Computed values

- monoclinic Ga4AlAsSb4 (Cm, monoclinic): r2SCAN heat of formation -0.27 eV/atom
- monoclinic YAl2InN4 (P2/m, monoclinic): PET-OMat-S+D3(BJ) (machine-learned potential) heat of formation -1.00 eV/atom
- trigonal Pb2CdSeTe2 (P3m1, trigonal): HSE06 heat of formation -0.48 eV/atom
- trigonal SnPt3Te8 (P-3m1, trigonal): SG4 heat of formation -0.36 eV/atom
- orthorhombic Ca2GeS4 (Fddd, orthorhombic): PET-OMat-S (machine-learned potential) heat of formation -1.36 eV/atom
- NbMoCuAl3 (P63mc): LDA (remark: doubtful: it includes the strain energy of another functional's geometry) heat of formation -0.31 eV/atom
- rhombohedral Ni3Ag3Sn2 (R-3m, rhombohedral): SCAN+rVV10 (remark: doubtful: it includes the strain energy of another functional's geometry) heat of formation 0.04 eV/atom
- Cr3Mo3Ge2 (R32): RPA@r²SCAN heat of formation -0.13 eV/atom
- orthorhombic Pb2Sn2SeSTe2 (Pmm2, orthorhombic): r2SCAN heat of formation -0.43 eV/atom
- orthorhombic SnGe6Se5Te2 (Imm2, orthorhombic): MS-B86bl (remark: doubtful: it includes the strain energy of another functional's geometry) heat of formation -0.12 eV/atom
- trigonal RuAgCu2 (P3m1, trigonal): PBEsol heat of formation 0.29 eV/atom
- trigonal Co3Si2 (P-3m1, trigonal): PET-OMat-S (machine-learned potential) heat of formation -0.42 eV/atom